DFT results

Formula	Case	Functional	Remark	Result
V_Al near the interfaces of SiO₂ on polar-terminated Al₀.₂₅Ga₀.₇₅N	3.9 Å into Al₀.₂₅Ga₀.₇₅N from interface 2, N-polarity (0001̄) face of Al₀.₂₅Ga₀.₇₅N touching SiO₂, 4 bonds to N	r2SCAN meta-GGA	one site in one model; a metastable level in HSE06; the defect moves or rebonds away from this site; not converged with the cell's size; a broken-symmetry spin state; the same calculation in HSE06 missed its lab check	(+2/+1) charge transition level above the VBM of Al₀.₂₅Ga₀.₇₅N 0.17 eV
N at the O site near the Al₀.₂₅Ga₀.₇₅N(0001) interface with Al₂O₃ on top	4.7 Å deep in a-Al₂O₃ on Ga-face Al₀.₂₅Ga₀.₇₅N (0001), interface 1, 3 Al neighbours	TASK	one site in one model; the glass itself may hold the carrier; includes a wider rearrangement of the stack; the same calculation in HSE06 missed its lab check	(+2/0) charge transition level above the VBM of Al₀.₂₅Ga₀.₇₅N 0.25 eV
N dangling bond (two Si back-bonds) carrying added F in the interface region of Si₃N₄ on polar Al₀.₂₅Ga₀.₇₅N	depth 1.8 Å in a-Si₃N₄ from interface 2 with the N face (0001̄) of Al₀.₂₅Ga₀.₇₅N	HISS	one site in one model; a metastable level in HSE06; a lower structure may be missing; a nearby site is lower; a lower state of another sort isn't counted; the carrier is trapped on other atoms nearby; the same calculation in HSE06 missed its lab check	(+1/0) charge transition level above the VBM of Al₀.₂₅Ga₀.₇₅N 1.68 eV